Calculated properties

compound, system, method, remark, result
uncovered In₀.₅Ga₀.₅As (110) crystal face, "etch step *AsH2 + *AsH → *As + AsH3(g) (AsH3 forming from AsH2 and a neighbouring AsH; once the site has reacted with 3 HBr), 1.46 nm² slab model", rev-vdW-DF2//r²SCAN+rVV10, not checked against measurements; a better way to the gas may need less; the alloy is an ordered stand-in; the product's form varies between like surfaces, desorption energy of the gas-phase product 0.66 eV
"OH-terminated α-cristobalite SiO₂(101), 4.9 single SiOH/nm²", "reaction O-Co(C5H5)* + H2S → O-Co(SH)* + CpH (co-reactant's ligand exchange; following O-H* + CoCp2 → O-Co(C5H5)* + CpH; the grafted Co is bonded to one O and one OH of the surface), lateral cell area of 1.63 nm²", r²SCAN+rVV10, not checked against measurements; the reference surface isn't in its lowest form, desorption energy of the gaseous product 1.05 eV
clean monoclinic ZrO₂(001) surface, "etch step *OH + *OH → *O + H2O(g) (H2O forming from OH and a neighbouring OH; once the site has reacted with 2 HCl), 1.07 nm² slab model", rev-vdW-DF2//r²SCAN+rVV10, "not checked against measurements; the product is barely a minimum; the surface is metastable, as it has a lower form", desorption energy of the gas-phase product 0.48 eV
(111) surface of silicon with one F atop every top-layer Si atom, "etch step (*Si)SiF3 + Cl(g) → *Si• + SiClF3(g) (Cl• breaking the last Si-Si back bond; once the site has reacted with 2 F2), A = 1.15 nm² per surface cell", HSE06-D3(BJ)//r²SCAN+rVV10, not checked against measurements; an adsorbed atom starts beneath the surface; its electronic state is in doubt, product desorption energy 0.38 eV
GaP(110) at zero adsorbate coverage, "etch step *Ga + *PH2 + HCl(g) → *Ga-Cl + PH3(g) (HCl turning PH2 into PH3; once the site has reacted with 2 HCl), A = 1.25 nm² per surface cell", ωB97M-V//r²SCAN+rVV10, not checked against measurements; a better way to the gas may need less, product desorption energy 1.01 eV